Computed values

According to DFT-PBEsol, a P$_{Ga}^{0}$ center (site 3 of 3) in orthorhombic Ga$_{5}$InP$_{6}$ (space group Pmm2) (24-site supercell, all Δμ = 0 relative to the elemental phases) has a formation energy of 2.6 eV. According to DFT-HSE06, a V$_{Cr}^{0}$ center in orthorhombic Al$_{4}$CrHf (space group Pmma) (24-site supercell, all Δμ = 0 relative to the elemental phases) (remark: doubtful: it includes the strain energy of another functional's geometry) has a formation energy of -0.9 eV. At the rVV10 level, trigonal Pt$_{4}$TiS$_{3}$Se$_{7}$ (space group P3m1) (remark: doubtful: the average over energy may be far from the value at the Fermi level itself, and can even change the other way) shows a density of states within about 0.4 eV of the Fermi level of 0.323 states/eV per atom. At the DFT-r2SCAN level, the monoclinic GaAgOS(001) surface (space group P2$_{1}$/c) (14.6 Å thick film) shows an electron affinity of 4.5 eV. According to PET-OMat-S (machine-learned potential), hexagonal Ag$_{6}$La$_{2}$Ca (space group P6/mmm) has a bulk modulus of 47 GPa. According to DFT-r2SCAN, the tetragonal Al$_{4}$Rh$_{5}$Zr(101) surface (space group P4/mmm) (8.7 Å thick film) has a surface energy of 2.5 J/m2. According to DFT-PBEsol, a two-dimensional (2D) nanosheet of monoclinic ordered Sb$_{2}$S$_{0.5}$Te$_{2.5}$ (space group Cm) (2-layer-thick film) (remark: doubtful) has an electron affinity of 4.3 eV. According to PET-OMat-S (machine-learned potential), a neutral Ru vacancy in WRuGe2 (space group Fm-3m) (32-atom cell, from the pure elements) has a formation energy of 1.2 eV. According to DFT-HSE06, a B$_{i}^{0}$ center in trigonal Al$_{3}$CuAuNiZr$_{3}$ (space group P3) (27-site supercell) has a density of states within about 0.4 eV of the Fermi level of 0.364 states/eV per atom. According to DFT (LDA), a Mo$_{Sc}$ center in tetragonal ZrScS (space group P4/nmm) (1 in every 8 substituted) (remark: doubtful: it includes the strain energy of another functional's geometry) has a substitution energy of 3.3 eV. According to DFT-HSE06, the cubic Zn$_{2}$Zr$_{3}$O(001) surface (space group P4$_{1}$32) (7.2 Å thick film) has a theoretical band gap of 0.0 eV. At the sX-LDA level, Zr substituting for Sc in Rb2YScSe4 (space group P2/m) (1 in 4) shows a theoretical widest gap near the Fermi level of 1.615 eV, a theoretical gap between filled and empty levels of 0.273 eV, a net spin moment of the cell of 1 μB and a largest spin moment on one atom of 0.555 μB. At the DFT-PBEsol level, orthorhombic AgAu$_{5}$Pd$_{2}$ (space group Pbam) shows a density of states within about 0.4 eV of the Fermi level of 0.366 states/eV per atom. According to DFT-r2SCAN, a Pt$_{Ir}$ center in tetragonal Pd$_{4}$IrMg$_{5}$ (space group P4/mmm) (1 in every 4 substituted) has a lattice constant a of 3.174 Å, a lattice constant c of 15.37 Å, a mean distance from the doped site to its 8 nearest neighbours of 2.707 Å and a change in volume per atom of 0.127 %. At the HSE03 level, the tetragonal IrBa$_{2}$O$_{4}$(100) surface (space group I4/mmm) (10.0 Å thick film) (remark: doubtful: it includes the strain energy of another functional's geometry) shows a surface energy of 1.0 J/m2. According to r2SCAN-L, a neutral B interstitial in Ta4AlSi (space group P4/mcc) (24-atom cell, from the pure elements) (remark: doubtful: it includes the strain energy of another functional's geometry) has a formation energy of 1.0 eV.